DFT results

WC run on InN [F-43m, no. 216], (110) surface plane, 14.3 Å slab finished: computed E_g^dir = 0.276 eV [experimental value: bulk InN (zincblende, F-43m): band gap = 0.61 eV (direct)]
optB88-vdW run on SnGeSe2 [R3m, no. 160], (11-20) surface plane, 8.2 Å slab finished: ionization energy = 5.1 eV
MACE-MPA-0 (machine-learned potential) run on ScNbO4 [Cmc21] finished: max. Γ phonon freq. (computed cell) = 928.4 cm⁻¹
revPBE run on Si2AsP, sheet (remark: doubtful) finished: ionization energy = 5.6 eV
PBE run on IrCuAl4 [I422, no. 97], zinc incorporated on the copper sublattice (Zn_Cu), substitution level 1/4 finished: lattice constant a = 6.125 angstrom, length of lattice vector c = 4.981 angstrom, average nearest-neighbor distance at the 10-coordinate dopant site = 2.644 angstrom, change in average atomic volume = 0.771 %
LDA run on Ta2NbGe6 [C222], V substituting for Ta, 1 in 8 (remark: doubtful: it includes the strain energy of another functional's geometry) finished: energy of substitution = 0.3 eV
PET-OMat-S (machine-learned potential) run on NbCo6Ge6 [P6/mmm], (10-11) surface, 3.7 Å film finished: surface energy γ = 1.3 J/m²
r²SCAN+D3(BJ) run on CdZn3S2Se2 [P3m1, no. 156], aluminum incorporated on the zinc sublattice (Al_Zn) (next to 4 S), x_Al = 16.7% finished: computed largest energy gap near the Fermi level = 0.938 eV, computed HOMO-LUMO energy gap ΔE_HL = 0.000 eV
r2SCAN run on L11 PtCu [R-3m], neutral Pt vacancy, 32-atom cell finished: mean radial shift ⟨Δr⟩ of the defect's first neighbours (negative if inward) = -0.052 angstrom, maximum atomic displacement in the host lattice = 0.060 angstrom
WC run on Hf3C2N [I4/mmm, no. 139] finished: DOS near E_F (about ±0.2 eV) = 0.193 states/eV per atom
PBEsol run on galena (PbS), phosphorus incorporated on the sulfur sublattice (P_S), substitution level 1/16 (remark: doubtful: it includes the strain energy of another functional's geometry) finished: energy of substitution = 2.1 eV
AM05 run on Ni2B [I4/mcm], Zn substituting for Ni, 1 in 16 finished: DOS near E_F (about ±0.4 eV) = 0.541 states/eV per atom
PBE run on rutile-type SiO2, neutral silicon monovacancy (V_Si), calculated in a cell of 24 atoms (remark: doubtful: the moment doesn't fit the electron count, so bands are partly filled on this k-mesh) finished: total magnetization of the cell = 3.412 μB, highest spin moment of any atom = 0.526 μB
PBE run on Mo3TlTe3 [P6_3/m, no. 176], cadmium incorporated on the thallium sublattice (Cd_Tl), substitution level 1/4 finished: computed HOMO-LUMO energy gap ΔE_HL = 0.000 eV
PBE+D3(BJ) run on ZrSnSe2Te2 [P2/m, no. 10], freestanding sheet, 2-layer-thick film finished: average distance from each atom to its closest neighbor = 2.780 angstrom, vertical height h between the lowest and highest atoms = 10.29 angstrom, mean interlayer distance = 6.542 angstrom
PBE+rVV10L run on GeBiInTe4 [R3m, no. 160], freestanding sheet, 1-layer (remark: doubtful) finished: electron affinity χ = 4.6 eV
PBEsol run on Sr2CaHg3 [P-3m1, no. 164] finished: calculated density = 7.859 g/cm^3, average distance from each atom to its closest neighbor = 3.297 angstrom, lattice constant a = 5.461 angstrom, length of lattice vector c = 6.683 angstrom, average distance between Sr and its 8 nearest neighbours = 3.349 angstrom, average distance between Ca and its 8 nearest neighbours = 3.333 angstrom
PBEsol run on ScAuSi [P-6m2, no. 187], (11-20) surface plane, 4.2 Å slab finished: work function φ = 4.4 eV
optB88-vdW run on WGeSi [I4mm], Al substituting for Ge, 1 in 9 finished: DOS near E_F (about ±0.4 eV) = 0.219 states/eV per atom
LDA run on cubic Laves phase ScAl2 (remark: doubtful) finished: DOS near E_F (about ±0.4 eV) = 0.559 states/eV per atom
r2SCAN run on Al3NPSb [Cm, no. 8], (010) surface plane, 7.3 Å slab finished: ionization energy = 5.2 eV
PBEsol run on ThPb, film, in (11-20) orientation,, around 9 angstroms thick, outermost lead swapped out for germanium finished: average distance from each atom to its closest neighbor = 3.148 angstrom, vertical height h between the lowest and highest atoms = 6.465 angstrom, distance from a substituted site to the nearest host atom in the film = 2.999 angstrom
PBE+D3(BJ) run on Hf2Sn2Se3S5 [Cm], sheet, 1 layer finished: enthalpy of formation = -0.9 eV per atom
PBE run on Mo2Se2TeS, tin incorporated on the molybdenum sublattice (Sn_Mo) (next to 2 Mo, 2 S, 3 Se and 1 Te) in a sheet, substitution level 1/12 finished: computed HOMO-LUMO energy gap ΔE_HL = 0.000 eV